compound, space group, method, calculated smallest direct gap [eV]
Pt₃MgO₆, "Cmmm, #65", HSEsol, 1.337